- CdBeSiS4 (110) surface (#82): r2SCAN+rVV10 surface energy σ 0.78 J/m2
- As2S3 (010) surface (#31): r2SCAN+rVV10 surface energy σ 0.12 J/m2
- Ba16GdSc15O40 (10-1) surface (#1): r2SCAN surface energy σ 0.89 J/m2
- Cu3Ge2Nb2O12 (010) surface (#12): r2SCAN+U (remark: may be polar) surface energy σ 1.27 J/m2
- TaReO6 (Pc), (21-1) surface: r2SCAN (remark: may be polar) surface energy σ 0.56 J/m2
- Sc7Ti22TaW3N33 (31-1) surface (#8): r2SCAN surface energy σ 2.10 J/m2
- La8Ta6SiTeO32 (011) surface (#1): r2SCAN (remark: may be polar) surface energy σ 1.14 J/m2
- Ba3B2N4 (Pm-3m), (100) surface: r2SCAN (remark: may be polar) surface energy σ 0.84 J/m2
- Pt2AsP3 (R-3), (01-12) surface: r2SCAN+rVV10 (remark: may be polar) surface energy σ 2.02 J/m2
- GeS (20-21) surface (#186): r2SCAN+rVV10 (remark: may be polar) surface energy σ 0.30 J/m2
- GdBi11O12(SO3)6 (P1), (100) surface: r2SCAN surface energy σ 0.44 J/m2
- Cu3Ta2O8 (010) surface (#2): r2SCAN+U+rVV10 surface energy σ 1.18 J/m2
- LiPd2ScTe2 (0001) surface (#166): r2SCAN+rVV10 (remark: may be polar) surface energy σ 0.70 J/m2
- Na3In2AlTe6 (316) surface (#122): r2SCAN+rVV10 surface energy σ 0.42 J/m2
- Zn4(O2)(SeO4)3 (100) surface (#82): r2SCAN surface energy σ 0.53 J/m2
- TiRu2Ga2 (001) surface (#139): r2SCAN surface energy σ 1.34 J/m2